Computed values

When the point defect Ni_Al in magnesium aluminate spinel is calculated with HSE06 (remark: this method missed its lab check on levels), the emission FWHM at 300 K for electron capture in charge state 0 is 0.85 eV.